Calculated properties

Au$_{3}$LaZn$_{5}$ (space group P4/nmm), ISPIN = 1
functional: r2SCAN
theoretical band gap: 0.0 eV

CsLiMgCl4 (space group P63)
functional: HSE06
theoretical band gap: 6.6 eV

Cs3Au3Bi2 (space group Ibam)
functional: HSE06
theoretical band gap: 1.6 eV

aluminum monosulfide (space group P6$_{3}$/mmc)
functional: r2SCAN
theoretical band gap: 1.9 eV